Computed values

Formula & System & Functional & Remark & Initial-state ΔBE(O 1s) vs. the O mean in the defect-free film [eV] & Change in the atom's initial-state O 1s binding energy on introducing the defect [eV] \\
\hline
amorphous InGaZnO_x (In/Ga/Zn molar ratio 4/1/1) & O atom (bonded to 3 In; 3.45 Å from the defect) at an O vacancy holding one H (charge -1; as H on metal; the missing O was bonded to 4 In; nearest metals In at 1.6 Å, In at 2.0 Å, In at 2.3 Å, In at 2.7 Å and In at 3.8 Å) & r²SCAN & not checked against measurements; a learned potential made the glass; it may ionize in a larger cell; metals trap two of the electrons, and in HSE06 such forms are almost never as stable as charge +1; without the cell's charged background, about 0.2 eV higher per unit of positive charge; with the core hole its sign may differ & -0.51 & 0.01 \\
amorphous Ga-Zn mixed oxide with a molar Ga-to-Zn ratio of 1:2 & O atom (bonded to 1 Ga and 3 Zn; 2.77 Å from the defect) at an O vacancy holding one H (charge -1; as H on metal; the missing O was bonded to 4 Zn; nearest metals Zn at 1.7 Å, Zn at 2.0 Å, Zn at 2.3 Å, Zn at 2.7 Å and Zn at 3.3 Å) & r²SCAN & not checked against measurements; a learned potential made the glass; it may ionize in a larger cell; metals trap two of the electrons, and in HSE06 such forms are almost never as stable as charge +1; includes a lasting rearrangement of the glass; without the cell's charged background, about 0.2 eV higher per unit of positive charge; with the core hole its sign may differ & -0.26 & -0.24 \\
amorphous In-Ga mixed oxide with a molar In-to-Ga ratio of 1:5 & O atom (bonded to 3 Ga; 3.95 Å from the defect) at interstitial H (charge -1; as a hydroxyl; nearest metals In at 2.5 Å, Ga at 2.6 Å, Ga at 2.6 Å, In at 3.0 Å and Ga at 3.2 Å) & r²SCAN & not checked against measurements; a learned potential made the glass; metals trap two of the electrons, and in HSE06 such forms are almost never as stable as charge +1; without the cell's charged background, about 0.2 eV higher per unit of positive charge; with the core hole its sign may differ & 0.52 & 0.00 \\
amorphous In-Ga mixed oxide with a molar In-to-Ga ratio of 3:1 & O atom (bonded to 1 In and 2 Ga; 3.76 Å from the defect) at interstitial H (charge -1; as a hydroxyl; nearest metals In at 2.5 Å, Ga at 2.7 Å, In at 2.8 Å, In at 2.8 Å and In at 3.1 Å) & r²SCAN & not checked against measurements; a learned potential made the glass; metals trap two of the electrons, and in HSE06 such forms are almost never as stable as charge +1; without the cell's charged background, about 0.2 eV higher per unit of positive charge; with the core hole its sign may differ & -0.23 & 0.13 \\
amorphous InGaZnO_x (In/Ga/Zn molar ratio 1/4/1) & O atom (bonded to 1 In, 2 Ga and 1 Zn; 2.82 Å from the defect) at interstitial H (charge -1; as H on metal; nearest metals In at 1.9 Å, In at 2.1 Å, Ga at 2.8 Å, In at 3.0 Å and Ga at 3.0 Å) & r²SCAN & not checked against measurements; a learned potential made the glass; usually not the lowest form at this charge; without the cell's charged background, about 0.2 eV higher per unit of positive charge; with the core hole its sign may differ & 0.34 & -0.23 \\
amorphous In-Ga mixed oxide with a molar In-to-Ga ratio of 2:1 & O atom (bonded to 3 In and 1 Ga; 2.78 Å from the defect) at interstitial H (charge -1; as a hydroxyl; nearest metals Ga at 2.4 Å, In at 2.5 Å, In at 2.7 Å, In at 2.7 Å and In at 2.8 Å) & r²SCAN & not checked against measurements; a learned potential made the glass; metals trap two of the electrons, and in HSE06 such forms are almost never as stable as charge +1; without the cell's charged background, about 0.2 eV higher per unit of positive charge; with the core hole its sign may differ & 0.05 & 0.11 \\
amorphous In-Ga-Zn oxide (In:Ga:Zn = 3:1:1) & O atom (bonded to 3 In and 1 Ga; 3.69 Å from the defect) at interstitial H (charge +1; as a hydroxyl; nearest metals Zn at 2.2 Å, In at 2.4 Å, In at 2.6 Å, Ga at 2.6 Å and In at 2.9 Å) & r²SCAN & not checked against measurements; a learned potential made the glass; without the cell's charged background, about 0.2 eV higher per unit of positive charge; with the core hole its sign may differ & 0.44 & 0.08 \\
Ga$_2$O$_3$ (amorphous) & O atom (bonded to 3 Ga; 3.43 Å from the defect) at an O vacancy with one H 2.6 Å away (charge -1; as H on metal; the missing O was bonded to 4 Ga; the metals nearest to the vacant site are Ga at 1.5 Å, Ga at 1.8 Å, Ga at 2.3 Å, Ga at 2.3 Å and Ga at 3.3 Å) & r²SCAN & not checked against measurements; a learned potential made the glass; metals trap two of the electrons; without the cell's charged background, about 0.2 eV higher per unit of positive charge; with the core hole its sign may differ & -0.23 & 0.05 \\
amorphous In-Ga mixed oxide with a molar In-to-Ga ratio of 1:2 & O atom (bonded to 1 In and 3 Ga; 3.90 Å from the defect) at interstitial H (charge -1; as a hydroxyl; nearest metals Ga at 2.4 Å, Ga at 2.6 Å, In at 2.6 Å, Ga at 2.7 Å and In at 3.0 Å) & r²SCAN & not checked against measurements; a learned potential made the glass; metals trap two of the electrons, and in HSE06 such forms are almost never as stable as charge +1; without the cell's charged background, about 0.2 eV higher per unit of positive charge; with the core hole its sign may differ & 1.17 & 0.12 \\
amorphous In-Ga mixed oxide with a molar In-to-Ga ratio of 1:1 & O atom (bonded to 2 In and 2 Ga; 2.78 Å from the defect) at interstitial H (charge -1; as H on metal; nearest metals Ga at 1.7 Å, In at 1.9 Å, Ga at 2.9 Å, Ga at 3.0 Å and In at 3.5 Å) & r²SCAN & not checked against measurements; a learned potential made the glass; usually not the lowest form at this charge; without the cell's charged background, about 0.2 eV higher per unit of positive charge; with the core hole its sign may differ & -0.14 & -0.17 \\
amorphous In-Zn mixed oxide with a molar In-to-Zn ratio of 5:1 & O atom (bonded to 3 In and 1 Zn; 2.69 Å from the defect) at interstitial H (charge -1; as H on metal; nearest metals In at 1.9 Å, In at 2.0 Å, Zn at 2.7 Å, In at 3.2 Å and In at 3.4 Å) & r²SCAN & not checked against measurements; a learned potential made the glass; usually not the lowest form at this charge; without the cell's charged background, about 0.2 eV higher per unit of positive charge; with the core hole its sign may differ & 0.66 & -0.25 \\
amorphous InGaZnO_x (In/Ga/Zn molar ratio 2/1/2) & O atom (bonded to 2 In and 1 Zn; 3.15 Å from the defect) at an O vacancy holding one H (charge -1; as H on metal; the missing O was bonded to 1 In, 1 Ga and 1 Zn; nearest metals Ga at 1.8 Å, Zn at 1.9 Å, Zn at 2.5 Å, In at 2.7 Å and Ga at 3.6 Å) & r²SCAN & not checked against measurements; a learned potential made the glass; it may ionize in a larger cell; metals trap two of the electrons, and in HSE06 such forms are almost never as stable as charge +1; without the cell's charged background, about 0.2 eV higher per unit of positive charge; with the core hole its sign may differ & -0.46 & -0.16 \\